With r2SCAN, we obtain for PtNi<sub>2</sub>Fe<sub>4</sub> (Cmmm) a heat of formation of -0.16 eV atom⁻¹.
Calculations on VScGe (P-62m) with PBEsol yield a heat of formation of -0.56 eV atom⁻¹.
Calculations on Ge<sub>2</sub>Te (Pmmn) with r²SCAN+rVV10 yield a heat of formation of 0.07 eV atom⁻¹.
Calculations on Ti<sub>5</sub>SiSb<sub>2</sub> (Cmcm) with r2SCAN yield a heat of formation of -0.63 eV atom⁻¹.
Calculations on PtSrAs<sub>2</sub>O<sub>5</sub> (Cmc2<sub>1</sub>) with r2SCAN yield a heat of formation of -1.70 eV atom⁻¹.
Calculations on Nb<sub>3</sub>Zr<sub>6</sub>C<sub>2</sub>N<sub>7</sub> (R-3m) with r2SCAN yield a heat of formation of -1.57 eV atom⁻¹.
With r2SCAN, we obtain for Co<sub>5</sub>Ba<sub>2</sub>P<sub>4</sub> (C2/m) a heat of formation of -0.72 eV atom⁻¹.
Calculations on GeV<sub>2</sub>O<sub>7</sub> (R-3c) with r2SCAN yield a heat of formation of -2.28 eV atom⁻¹.
Calculations on U4Co3Ni (Pmm2) with r2SCAN yield a heat of formation of -0.04 eV atom⁻¹.
Calculations on Mg4(CN2)N2 (Pnma) with r2SCAN yield a heat of formation of -0.77 eV atom⁻¹.
Calculations on GeAs2Se5 (C2) with r²SCAN+rVV10 yield a heat of formation of -0.17 eV atom⁻¹.
Calculations on MoY<sub>2</sub>N<sub>3</sub> (Pmc2<sub>1</sub>) with r2SCAN yield a heat of formation of -1.46 eV atom⁻¹.
Calculations on NbAlPtO<sub>6</sub> (P-1) with r2SCAN yield a heat of formation of -2.24 eV atom⁻¹.
With r²SCAN+rVV10, we obtain for LaGeSe<sub>3</sub> (P2<sub>1</sub>/c) (spin-paired calculation) a heat of formation of -1.34 eV atom⁻¹.
With r2SCAN, we obtain for PdFeRe<sub>2</sub> (P-6m2) a heat of formation of 0.16 eV atom⁻¹.
With r²SCAN+rVV10, we obtain for YSbSe<sub>4</sub> (Pc) a heat of formation of -1.05 eV atom⁻¹.
With r2SCAN, we obtain for Cr<sub>3</sub>V<sub>33</sub>B<sub>16</sub>As<sub>6</sub> (C2) a heat of formation of -0.74 eV atom⁻¹.
With r²SCAN+U, we obtain for TiSrO<sub>2</sub> (C2/m) a heat of formation of -2.87 eV atom⁻¹.
Calculations on Mo3ReO12 (P1) with r²SCAN+U yield a heat of formation of -1.88 eV atom⁻¹.
Calculations on Rh<sub>2</sub>Nb<sub>3</sub>As<sub>2</sub> (Pmc2<sub>1</sub>) with r²SCAN+rVV10 yield a heat of formation of -0.62 eV atom⁻¹.
With r2SCAN, we obtain for BaAg<sub>6</sub>K<sub>4</sub>F<sub>24</sub> (P1) a heat of formation of -1.94 eV atom⁻¹.
With r²SCAN+rVV10, we obtain for WSbO5 (C2/c) a heat of formation of -1.95 eV atom⁻¹.
Calculations on BiB<sub>2</sub>Se<sub>6</sub> (P2/c) with r²SCAN+rVV10 yield a heat of formation of -0.20 eV atom⁻¹.
Calculations on Ba<sub>4</sub>Sb<sub>2</sub>Se (I-42d) with r²SCAN+rVV10 yield a heat of formation of -1.63 eV atom⁻¹.
With r²SCAN+rVV10, we obtain for GeTa<sub>2</sub>Te<sub>6</sub> (P-1) a heat of formation of -0.29 eV atom⁻¹.
With r²SCAN+U, we obtain for V<sub>2</sub>SiO<sub>6</sub> (P2<sub>1</sub>/m) a heat of formation of -2.59 eV atom⁻¹.
With r²SCAN+U, we obtain for V<sub>2</sub>FeMn<sub>3</sub>F<sub>12</sub> (P-1) a heat of formation of -2.89 eV atom⁻¹.
With r2SCAN, we obtain for CuMoCa<sub>2</sub> (Pmmn) a heat of formation of 0.01 eV atom⁻¹.
With r²SCAN+rVV10, we obtain for PdIn2SiSe6 (P2/c) a heat of formation of -0.57 eV atom⁻¹.
Calculations on Ga<sub>2</sub>SiS<sub>5</sub> (P4<sub>2</sub>/m) with r²SCAN+rVV10 yield a heat of formation of -0.77 eV atom⁻¹.
With r²SCAN+rVV10, we obtain for CdSr<sub>2</sub>O<sub>2</sub>I<sub>2</sub> (P2<sub>1</sub>/c) a heat of formation of -2.10 eV atom⁻¹.
With r²SCAN+rVV10, we obtain for V<sub>3</sub>Sb<sub>4</sub> (C2/m) a heat of formation of -0.12 eV atom⁻¹.